| crystal | symmetry | case | functional | remark | result |
|---|---|---|---|---|---|
| tetragonal (P42/nmc) ZrO2 with Fe on 18.8% of the cation sites and compensating vacancies on 4.69% of the O sites | - | stress-free, one quasi-random Zr26Fe6O61 cell | DFT-PBEsol | not checked against measurements; the tetragonal cell is distorted, and is tetragonal only on average; an electronic state is unsure | shortest axis of the pseudocubic unit cell 5.043 Å; intermediate edge length of the pseudocubic cell 5.065 Å; longest pseudocubic lattice parameter 5.132 Å |
| monoclinic HfO₂ | P2₁/c | Ta replacing Hf | DFT (r2SCAN) | the spin is unsure | number of unpaired electrons per defect of charge +1 0.0; number of unpaired electrons per defect of charge 0 1; number of unpaired electrons per defect of charge -1 2; μ_Ta in the PAW sphere at defect charge state q = 0 0.66 μB; μ_Ta in the PAW sphere at defect charge state q = -1 1.18 μB |
| GaInO₄Zn | P2/m | W replacing In, with its cations ordered, on the In site with 6 O neighbours at a mean 2.19 Å, net spin 1 μB at charge +2 and 2 μB at charge +1 | HISS + one-dimensional multiphonon theory with HSE06 coupling | other routes probably dominate; such values missed their lab check badly, and real capture can be far faster | direct NMP electron capture cross section, 300 K, charge state +2 2.2e-14 cm² |
| a-InGaZnO (In:Ga:Zn = 1:2:1) | - | O atom (bonded to 1 In, 1 Ga and 1 Zn; to 2 In, 1 Ga and 1 Zn without the defect; 2.85 Å from the defect) at an O vacancy holding one H (charge +1; as H on metal; the missing O was bonded to 1 In, 1 Ga and 1 Zn; nearest metals Ga at 1.7 Å, Zn at 1.9 Å, In at 2.9 Å, Zn at 3.5 Å and Ga at 3.5 Å) | HSE06 on r2SCAN geometries | such values missed their lab check; a learned potential made the glass; includes a lasting rearrangement of the glass | ¹⁷O C_Q 3.13 MHz |